Computed values

* ordered In₀.₅Al₀.₅N [R3̄m], biaxial ε_∥ = +2.4%, (0001) plane: WC calculated band gap 1.5 eV [measured: In0.5Al0.5N (alloy, wurtzite, P63mc): optical gap = 2.56 eV (film, sputtered on sapphire, degenerate n-type 10^20-10^21 cm-3, Burstein-Moss shifted)]
* Rb₂AgRhH₆ [P3̄m1], biaxial ε_∥ = -3%, (0001) plane: DFT-LDA energy relative to the unstrained cell 4.965 meV/atom, mean in-plane stress, positive in tension -1.818 GPa